DFT results

Calculations on AuAgCuMg (F-43m, No. 216) with r2SCAN yield a real permittivity ε′ at 633 nm of -16 and an Im(ε) at 633 nm of 2.3.
With r2SCAN+U, we obtain for K2FeC2O6 (C2/m, No. 12) a Vzz at the K nucleus of 2.04 ×10²¹ V/m², an EFG asymmetry parameter η at the K site of 0.03, a K NQCC (absolute value) of 2.97 MHz, a highest K NQR frequency of 1.48 MHz, a Vzz at the Fe nucleus of -17.2 ×10²¹ V/m² and an EFG asymmetry parameter η at the Fe site of 0.84.
Calculations on ScYLa2Sb4 (P2/m, No. 10) with r2SCAN+rVV10 yield a reflectance at 450 nm of 41 %, a reflectance at 550 nm of 39 %, a reflectance at 633 nm of 40 % and a reflectance at 650 nm of 40 %.
Calculations on Ni2Ge (P-1) with r2SCAN yield a width of the hyperbolic region of 0.00 eV and an average interband ε₂ between 800 and 2500 nm of 41.
With r2SCAN, we obtain for IrVP (Pnma, No. 62) an enthalpy of formation of -0.81 eV per atom.
Calculations on Zn11CuSr (C2/m, No. 12) with r2SCAN yield a reflectance at 450 nm of 73 %, a reflectance at 550 nm of 72 %, a reflectance at 633 nm of 73 % and a reflectance at 650 nm of 74 %.
With r2SCAN, we obtain for HoB6 (Pm-3m, No. 221) an elastic constant C11 of 485 GPa, an elastic constant C12 of 30.7 GPa and an elastic constant C44 of 34.1 GPa. As measured, HoB6 (Pm-3m) has a C11 of 470 GPa (single crystal, 200 K, ultrasonic) and a C44 of 31 GPa (single crystal, 200 K, ultrasonic).
Calculations on FeGa2VO6 (C2/c) with r2SCAN+U shifted to the HSE06 gap yield a n(589 nm) at 3° from the a axis of 2.06, a RI at 589 nm (along b) of 2.30 and a refractive index at 589 nm nearly normal to the ab plane of 2.57.
Calculations on CsRb3Na8 (P3m1) with r2SCAN yield a shortest Na–Na distance of 3.81 Å, a first-neighbor distance r(Rb–Na) of 4.51 Å and a first-neighbor distance r(Cs–Na) of 4.52 Å.
With r2SCAN shifted to the HSE06 gap, we obtain for NpSc3Na4S8 (R-3m, No. 166) a no(589 nm) of 2.92 and an index of refraction for c-polarized light (589 nm) of 2.31.
With r2SCAN shifted to the HSE06 gap, we obtain for NpLiCsO3 (Cmcm, No. 63) a refractive index n (λ → ∞) of 1.93, an electronic contribution to the dielectric constant of 3.74, a RI at 589 nm of 2.02, a Δn (long-wavelength limit) of 0.284, a refractive-index anisotropy at 589 nm of 0.405 and an Abbe number of 10.
With r2SCAN, we obtain for Sc3Mg4S8 (C2/m, No. 12) an average QTAIM charge of Mg of 1.71 e, an average QTAIM charge of Sc of 1.81 e and an average QTAIM charge of S of -1.53 e.
Calculations on Ag2GeS3 (P2_1/c, No. 14) with r2SCAN yield a Vzz at the Ge nucleus of -7.01 ×10²¹ V/m², an EFG asymmetry parameter η at the Ge site of 0.89, a Ge NQCC (absolute value) of 33.2 MHz and a highest Ge NQR frequency of 5.16 MHz.
Calculations on ScLaC (Pmmn, No. 59) with r2SCAN+rVV10 yield a Vzz at the La nucleus of -13.5 ×10²¹ V/m², an EFG asymmetry parameter η at the La site of 0.42, a La NQCC (absolute value) of 67.0 MHz, a highest La NQR frequency of 14.1 MHz, a Vzz at the Sc nucleus of -5.99 ×10²¹ V/m² and an EFG asymmetry parameter η at the Sc site of 0.24.
Calculations on Ag2NaSbS4 (I-42m, No. 121) with r2SCAN+SOC yield a valence-band spin splitting Δv of 6 meV, a VB spin-splitting coefficient α of 0.19 eV Å and a CB spin splitting of 0.00 meV.
With r2SCAN, we obtain for Al2Ni6Ho3 (Im-3m, No. 229) an enthalpy of formation of -0.57 eV per atom.
Calculations on Y2IrPd3Ge4 (P-4m2) with r2SCAN yield a reflectance at 450 nm of 45 %, a reflectance at 550 nm of 49 %, a reflectance at 633 nm of 59 % and a reflectance at 650 nm of 60 %.
With r2SCAN+rVV10 shifted to the HSE06 gap, we obtain for Cs3RuO3 (Cmcm) a refractive index n (λ → ∞) of 1.94, an electronic contribution to the dielectric constant of 3.78, a RI at 589 nm of 2.04, a Δn (long-wavelength limit) of 0.048, a refractive-index anisotropy at 589 nm of 0.082 and an E_onset (direct absorption, α = 1/μm) of 2.42 eV.
Calculations on PbSr5O6 (C2/m, No. 12) with r2SCAN yield an effective electron mass m*e (∥ [101]) of 0.91 m0, an effective electron mass m*e (∥ [10−1]) of 0.97 m0 and an electron m* (∥ b) of 1.0 m0.
Calculations on Ni3MnMg2 (P6_3/mmc, No. 194) with r2SCAN yield a shortest Ni–Ni distance of 2.36 Å, a first-neighbor distance r(Mn–Ni) of 2.44 Å and a first-neighbor distance r(Mg–Ni) of 2.81 Å.
With r2SCAN, we obtain for Zr2Se2S (C2/m, No. 12) an elastic constant C44 of 53.1 GPa, an elastic constant C55 of 49.5 GPa, an elastic constant C66 of 52.0 GPa, an elastic constant C15 of -17.5 GPa, an elastic constant C25 of 19.6 GPa and an elastic constant C35 of -8.3 GPa.
With r2SCAN, we obtain for CuNi4Hf (F-43m, No. 216) a L* (CIELAB colour) of 83, a CIELAB a* of 2, a b* value of 12 and a CIE 1976 a,b chroma of 12.
With r2SCAN+rVV10 shifted to the HSE06 gap, we obtain for CuNH3Cl (I2_13, No. 199) a refractive index n (λ → ∞) of 1.80, an electronic contribution to the dielectric constant of 3.23, a RI at 589 nm of 1.84, an Abbe number of 29, an E_onset (direct absorption, α = 1/μm) of 4.83 eV and a calculated absorption onset relative to the band gap of 1.16 eV.
With r2SCAN+rVV10, we obtain for NbAuS3 (P2_1/m, No. 11) a hole density-of-states effective mass of 0.90 m0, a NV (300 K) of 2.1e+19 per cm³ and an energy separation between the two highest valence bands of 0.58 eV.
Calculations on PuKGeO5 (C2/c, No. 15) with r2SCAN+U yield a net magnetic moment μ of 0.38 μB per atom.
With r2SCAN+rVV10, we obtain for K2Ge3Cl8 (C2/m) an energy separation between the two highest valence bands of 0.00 eV.
With r2SCAN, we obtain for Ag2Mg3La (P6/mmm, No. 191) a Mg NQCC (absolute value) of 3.54 MHz, a highest Mg NQR frequency of 1.02 MHz, a Vzz at the Ag nucleus of -3.21 ×10²¹ V/m² and an EFG asymmetry parameter η at the Ag site of 0.00.
With r2SCAN, we obtain for ordered Ni3Sb0.5As0.5 (P4/mmm, No. 123) a site-resolved magnetic moment (As) of 0.03 μ_B.
With r2SCAN, we obtain for MgPd5Cu2 (I4/mmm) an imaginary part of the interband dielectric function at 0.5 eV of 53, an imaginary part of the interband dielectric function at 0.75 eV of 33, an imaginary part of the interband dielectric function at 1 eV of 28, an imaginary part of the interband dielectric function at 1.25 eV of 24, an imaginary part of the interband dielectric function at 1.5 eV of 21 and an imaginary part of the interband dielectric function at 2 eV of 14.
With r2SCAN, we obtain for NiGdBC (P4/nmm, No. 129) a Fermi-level density of states of 0.19 per eV per atom.
Calculations on HgMgAcH (P4/nmm, No. 129) with r2SCAN yield a calculated band gap Eg of 0.00 eV.
With r2SCAN+U+rVV10, we obtain for MoLiCs2Br6 (Fm-3m, No. 225) a first-neighbor distance r(Mo–Br) of 2.62 Å, a first-neighbor distance r(Li–Br) of 2.73 Å and a first-neighbor distance r(Cs–Br) of 3.79 Å.